w-aluminum nitride, (H_i + H_i) complex, ground-state structure at each charge state q / hybrid DFT (HSE06) (remark: the pair may not be bound; not checked against measurements) / thermodynamic transition level ε(0/-2) relative to the valence band maximum at a hydrostatic volumetric strain of -1.5% 4.241 eV / thermodynamic transition level ε(0/-2) relative to the valence band maximum at a hydrostatic volumetric strain of +1.5% 4.169 eV / CTL (0/-2) referenced to the valence band edge, -2% in-plane biaxial strain on (001) 4.374 eV / CTL (0/-2) referenced to the valence band edge, +2% in-plane biaxial strain on (001) 4.006 eV / defect level E(0/-2) − E_v in the most stable orientation, uniaxially stressed along [100] to -1% strain 4.243 eV / defect level E(0/-2) − E_v in the most stable orientation, uniaxially stressed along [100] to +1% strain 4.169 eV
cubic MgO (magnesia) in No. 225, Sc_Mg, ground-state structure at each charge state q / hybrid DFT (HSE06) (remark: the supercell may bias an open shell's anisotropy; not checked against measurements) / thermodynamic transition level ε(+1/0) relative to the valence band maximum at a hydrostatic volumetric strain of -1.5% 6.295 eV / thermodynamic transition level ε(+1/0) relative to the valence band maximum at a hydrostatic volumetric strain of +1.5% 6.235 eV / ε(+1/0) − E_VBM at -2% (001) biaxial strain, lowest-energy orientation 6.246 eV / ε(+1/0) − E_VBM at +2% (001) biaxial strain, lowest-energy orientation 6.131 eV / defect level E(+1/0) − E_v in the most stable orientation, uniaxially stressed along [110] to -1% strain 6.238 eV / defect level E(+1/0) − E_v in the most stable orientation, uniaxially stressed along [110] to +1% strain 6.190 eV
wurtzite gallium(III) nitride in No. 186, (P_N + N_i) complex, ground-state structure at each charge state q / hybrid DFT (HSE06) (remark: not checked against measurements) / thermodynamic transition level ε(0/-1) relative to the valence band maximum at a hydrostatic volumetric strain of -1.5% 2.866 eV / thermodynamic transition level ε(0/-1) relative to the valence band maximum at a hydrostatic volumetric strain of +1.5% 2.829 eV / CTL (0/-1) referenced to the valence band edge, -2% in-plane biaxial strain on (001) 2.825 eV / CTL (0/-1) referenced to the valence band edge, +2% in-plane biaxial strain on (001) 2.668 eV / defect level E(0/-1) − E_v in the most stable orientation, uniaxially stressed along [100] to -1% strain 2.829 eV / defect level E(0/-1) − E_v in the most stable orientation, uniaxially stressed along [100] to +1% strain 2.820 eV
cubic CaF2 (calcium fluoride) in No. 225, (V_Ca + H_i) complex, ground-state structure at each charge state q / hybrid DFT (HSE06) (remark: the supercell may bias an open shell's anisotropy; not checked against measurements) / thermodynamic transition level ε(0/-1) relative to the valence band maximum at a hydrostatic volumetric strain of -1.5% 1.509 eV / thermodynamic transition level ε(0/-1) relative to the valence band maximum at a hydrostatic volumetric strain of +1.5% 1.438 eV / ε(0/-1) − E_VBM at -2% (001) biaxial strain, lowest-energy orientation 1.542 eV / ε(0/-1) − E_VBM at +2% (001) biaxial strain, lowest-energy orientation 1.390 eV / defect level E(0/-1) − E_v in the most stable orientation, uniaxially stressed along [110] to -1% strain 1.483 eV / defect level E(0/-1) − E_v in the most stable orientation, uniaxially stressed along [110] to +1% strain 1.460 eV
β-Si3N4 in P63/m, Hg on Si's site, in its lowest form at each charge / hybrid DFT (HSE06) (remark: the supercell may bias an open shell's anisotropy; not checked against measurements) / thermodynamic transition level ε(0/-1) relative to the valence band maximum at a hydrostatic volumetric strain of -1.5% 0.872 eV / thermodynamic transition level ε(0/-1) relative to the valence band maximum at a hydrostatic volumetric strain of +1.5% 0.899 eV / CTL (0/-1) referenced to the valence band edge, -2% in-plane biaxial strain on (001) 0.828 eV / defect level E(0/-1) − E_v in the most stable orientation, uniaxially stressed along [100] to -1% strain 0.882 eV / defect level E(0/-1) − E_v in the most stable orientation, uniaxially stressed along [100] to +1% strain 0.906 eV
alpha-quartz silicon dioxide in No. 154, Sb_Si, ground-state structure at each charge state q / hybrid DFT (HSE06) (remark: the supercell may bias an open shell's anisotropy; not checked against measurements) / thermodynamic transition level ε(+1/0) relative to the valence band maximum at a hydrostatic volumetric strain of -1.5% 3.608 eV / thermodynamic transition level ε(+1/0) relative to the valence band maximum at a hydrostatic volumetric strain of +1.5% 3.517 eV / CTL (+1/0) referenced to the valence band edge, -2% in-plane biaxial strain on (001) 3.634 eV / defect level E(+1/0) − E_v in the most stable orientation, uniaxially stressed along [100] to -1% strain 3.588 eV / defect level E(+1/0) − E_v in the most stable orientation, uniaxially stressed along [100] to +1% strain 3.538 eV
4H-SiC in P63mc, B on Si's site next to interstitial F, in its lowest form at each charge / hybrid DFT (HSE06) (remark: the pair may not be bound; its two charges lie on unlike sites or axes; not checked against measurements) / thermodynamic transition level ε(0/-2) relative to the valence band maximum at a hydrostatic volumetric strain of -1.5% 2.189 eV / thermodynamic transition level ε(0/-2) relative to the valence band maximum at a hydrostatic volumetric strain of +1.5% 2.206 eV / CTL (0/-2) referenced to the valence band edge, -2% in-plane biaxial strain on (001) 2.354 eV / CTL (0/-2) referenced to the valence band edge, +2% in-plane biaxial strain on (001) 1.872 eV / defect level E(0/-2) − E_v in the most stable orientation, uniaxially stressed along [100] to -1% strain 2.183 eV / defect level E(0/-2) − E_v in the most stable orientation, uniaxially stressed along [100] to +1% strain 2.120 eV
monoclinic hafnia in No. 14, Hf_i, ground-state structure at each charge state q / hybrid DFT (HSE06) (remark: a doubtful state; the supercell may bias an open shell's anisotropy; not checked against measurements) / thermodynamic transition level ε(+4/+3) relative to the valence band maximum at a hydrostatic volumetric strain of -1.5% 3.225 eV / thermodynamic transition level ε(+4/+3) relative to the valence band maximum at a hydrostatic volumetric strain of +1.5% 3.327 eV / CTL (+4/+3) referenced to the valence band edge, -2% in-plane biaxial strain on (001) 3.315 eV / CTL (+4/+3) referenced to the valence band edge, +2% in-plane biaxial strain on (001) 3.299 eV / (+4/+3) charge transition level above the VBM at -1% strain under uniaxial stress along [100] 3.276 eV / (+4/+3) charge transition level above the VBM at +1% strain under uniaxial stress along [100] 3.252 eV
InGaZnO4 in P2/m, Al on Ga's site next to N on O's site, with its cations ordered, in its lowest form at each charge / hybrid DFT (HSE06) (remark: the pair may not be bound; the supercell may bias an open shell's anisotropy; its two charges lie on unlike sites or axes; not checked against measurements) / thermodynamic transition level ε(0/-1) relative to the valence band maximum at a hydrostatic volumetric strain of -1.5% 2.252 eV / thermodynamic transition level ε(0/-1) relative to the valence band maximum at a hydrostatic volumetric strain of +1.5% 2.277 eV / CTL (0/-1) referenced to the valence band edge, -2% in-plane biaxial strain on (001) 2.320 eV / CTL (0/-1) referenced to the valence band edge, +2% in-plane biaxial strain on (001) 2.192 eV / (0/-1) charge transition level above the VBM at -1% strain under uniaxial stress along [100] 2.268 eV / (0/-1) charge transition level above the VBM at +1% strain under uniaxial stress along [100] 2.263 eV
C in Fd-3m, Nb on C's site, in its lowest form at each charge / hybrid DFT (HSE06) / thermodynamic transition level ε(+1/0) relative to the valence band maximum at a hydrostatic volumetric strain of -1.5% 2.520 eV / thermodynamic transition level ε(+1/0) relative to the valence band maximum at a hydrostatic volumetric strain of +1.5% 2.455 eV / ε(+1/0) − E_VBM at -2% (001) biaxial strain, lowest-energy orientation 2.204 eV / ε(+1/0) − E_VBM at +2% (001) biaxial strain, lowest-energy orientation 2.043 eV / defect level E(+1/0) − E_v in the most stable orientation, uniaxially stressed along [110] to -1% strain 2.492 eV / defect level E(+1/0) − E_v in the most stable orientation, uniaxially stressed along [110] to +1% strain 2.491 eV
HfSiO4 in I41/amd, vacancy of O next to interstitial H, in its lowest form at each charge / hybrid DFT (HSE06) (remark: the supercell may bias an open shell's anisotropy; a doubtful electronic state; not checked against measurements) / thermodynamic transition level ε(-1/-2) relative to the valence band maximum at a hydrostatic volumetric strain of -1.5% 6.092 eV / thermodynamic transition level ε(-1/-2) relative to the valence band maximum at a hydrostatic volumetric strain of +1.5% 5.934 eV / CTL (-1/-2) referenced to the valence band edge, -2% in-plane biaxial strain on (001) 6.121 eV / CTL (-1/-2) referenced to the valence band edge, +2% in-plane biaxial strain on (001) 5.892 eV / defect level E(-1/-2) − E_v in the most stable orientation, uniaxially stressed along [100] to -1% strain 6.054 eV / defect level E(-1/-2) − E_v in the most stable orientation, uniaxially stressed along [100] to +1% strain 6.006 eV
c-silicon, Ag_Si, ground-state structure at each charge state q / hybrid DFT (HSE06) (remark: the spin is unsure; a charge isn't stable at this strain) / thermodynamic transition level ε(-1/-2) relative to the valence band maximum at a hydrostatic volumetric strain of -1.5% 1.146 eV / ε(-1/-2) − E_VBM at -2% (001) biaxial strain, lowest-energy orientation 1.137 eV / ε(-1/-2) − E_VBM at +2% (001) biaxial strain, lowest-energy orientation 1.093 eV / defect level E(-1/-2) − E_v in the most stable orientation, uniaxially stressed along [110] to +1% strain 1.128 eV